Computed values

At the RPBE level, Mn$_3$Ga$_2$Al$_2$(112) (space group C2/m) shows an E$_{ads}$(H) from RPBE of -0.28 eV, a *OH adsorption energy ΔE from RPBE of -0.65 eV and a ΔE(*H) − ΔE(*OH) (GGA-RPBE) of 0.37 eV.
At the RPBE level, Cu$_2$HgGeSe$_2$S$_2$(100) (space group C2) (remark: relaxed again to a volume 9% larger than its try's) shows an E$_{ads}$(H) from RPBE of 0.83 eV.
At the RPBE level, CuZnZrTe$_3$(20-1) (space group C2/m) shows an E$_{ads}$(H) from RPBE of 0.00 eV, a *CO adsorption energy ΔE from RPBE of -0.76 eV and a ΔE(*H) − ΔE(*CO) (GGA-RPBE) of 0.76 eV.
According to RPBE, RhSn$_3$(100) (space group Cmce) has an E$_{ads}$(H) from RPBE of 0.31 eV.
At the RPBE level, the (001) surface of K2Pt4As2P (space group I-4m2) shows an E$_{ads}$(H) from RPBE of 0.10 eV, a *CO adsorption energy ΔE from RPBE of -0.52 eV and a ΔE(*H) − ΔE(*CO) (GGA-RPBE) of 0.62 eV.
According to RPBE, NaZnAs(001) (space group P4/nmm) has an E$_{ads}$(H) from RPBE of 1.48 eV.
At the RPBE level, the (100) surface of Ca4Hg3Sb (space group I4/mmm) shows an E$_{ads}$(H) from RPBE of -0.33 eV, an E$_{ads}$(S) from RPBE of -2.04 eV and a difference in energy of adsorption (H minus S) at the GGA-RPBE level of 1.71 eV.
At the RPBE level, the (115) surface of Pd15AgSn4 (space group P4/mmm) shows an E$_{ads}$(H) from RPBE of -0.41 eV, a *OH adsorption energy ΔE from RPBE of 0.83 eV and a ΔE(*H) − ΔE(*OH) (GGA-RPBE) of -1.24 eV.
According to RPBE, ordered Hg$_{0.75}$Cd$_{0.25}$Te(100) (space group P-43m) (remark: relaxed again to a volume 11% larger than its try's) has an E$_{ads}$(H) from RPBE of 0.98 eV.
At the RPBE level, the (001) surface of LaNiO2 (space group P4/mmm) shows an E$_{ads}$(H) from RPBE of -0.17 eV, an E$_{ads}$(O) from RPBE of 0.24 eV and a difference in energy of adsorption (H minus O) at the GGA-RPBE level of -0.41 eV.
At the RPBE level, ordered Ga$_{0.25}$Al$_{0.75}$P (space group P-43m) shows an E$_{ads}$(H) from RPBE of 0.42 eV.
According to RPBE, Mo$_3$Ir(100) (space group Pm-3n) has an E$_{ads}$(H) from RPBE of -0.58 eV, a *OH adsorption energy ΔE from RPBE of -1.026 eV and a ΔE(*H) − ΔE(*OH) (GGA-RPBE) of 0.45 eV.
According to RPBE, Ta$_4$NbC$_4$(001) (space group I4/m) has an E$_{ads}$(H) from RPBE of -0.333 eV.
According to RPBE, TiCu$_3$Zn (space group Cmcm) (remark: relaxed again to a volume 8% larger than its try's) has an E$_{ads}$(H) from RPBE of -0.49 eV.
At the RPBE level, LiTi$_3$O$_6$(201) (space group Cm) shows an E$_{ads}$(H) from RPBE of 0.18 eV.
According to RPBE, ε-titanium(II) oxide(10-11) has an E$_{ads}$(H) from RPBE of -0.76 eV.